Simulation summary

crystal  space group  system  experiment  method  remark  surface energy per unit area [J/m^2]
Pd  Fm-3m  (110) surface, 13.9 Å film  Pd (fcc, Fm-3m): mean surface energy = 2.1 J/m²  MEAM (force field)  -  1.7
ε-iron monosilicide  -  (0 0 1) face, d_slab = 8.9 Å  -  GGA-PBEsol  doubtful: it includes the strain energy of another functional's geometry  2.7
carborundum (SiC)  R3̄m, #166  (112̄0) face, d_slab = 9.2 Å  SiC (hexagonal, P63mc): mean surface energy = 3 J/m²  PET-OMAD-S (machine-learned potential)  -  2.6
InGa₄AlN₆  Cm, #8  (0 1 0) face, d_slab = 9.8 Å  -  r²SCAN  -  1.8
RhCuAl4  I422  (100) surface, 12.0 Å film  -  GGA-PBEsol  -  1.7
B2 CoTi  -  (1 1 0) face, d_slab = 6.3 Å  -  EAM (force field)  -  1.7
Sb2O3  Pccn  (001) surface, 8.1 Å film  -  GGA-PBEsol  -  0.8
WMo₂  P3̄m1, #164  (101̄0) face, d_slab = 15.3 Å  -  GGA-PBE  doubtful: it includes the strain energy of another functional's geometry  3.0
MgZrRuIn  P4mm, #99  (1 1 0) face, d_slab = 11.6 Å  -  GGA-PBE  doubtful: it includes the strain energy of another functional's geometry  1.3
corundum-type dititanium trioxide  -  (101̄1) face, d_slab = 8.3 Å  -  PBE+U  doubtful: it includes the strain energy of another functional's geometry  1.6
rhombohedral LaCuO₃  -  (112̄0) face, d_slab = 8.2 Å  -  MACE-MPA-0 (machine-learned potential)  -  0.8
RbSrCO3F  P-6m2  (11-20) surface, 7.9 Å film  -  r2SCAN+D3(BJ)  -  0.6